Formula & Case & Method & Remark & Quadrupole coupling C_Q of ¹¹⁵In [MHz] & Field-gradient asymmetry η \\
\hline
amorphous InGaZnO4 & In atom (bonded to 5 O; 3.42 Å from the defect) at an O vacancy holding one H (charge -1; as H on metal; the missing O was bonded to 1 In, 1 Ga and 1 Zn; nearest metals In at 1.9 Å, Ga at 2.1 Å, Zn at 2.1 Å, Ga at 2.8 Å and Ga at 3.2 Å) & r2SCAN & such values missed their lab check, which had only other elements; a learned potential made the glass; it may ionize in a larger cell; metals trap two of the electrons, and in HSE06 such forms are almost never as stable as charge +1; the sign means little, as η is near 1 & 116 & 0.94 \\